CH2CH2OH adsorbed on the (0001) face of ruthenium already covered with 1.9 cyclopentadienyl ligands per square nanometer, slab cell with a surface area of 1.59 nm² by rev-vdW-DF2 (remark: this method missed its lab check on clean surfaces; the clean surface's cell may differ in width) => ΔE_ads relative to the clean surface (positive = weaker adsorption) 0.16 eV